First-principles data

crystal; space group; method; bulk modulus [GPa]
Ir2Si; Fm-3m; r2SCAN meta-GGA; 277
Ba3InAlGe2; Imm2; r2SCAN meta-GGA; 35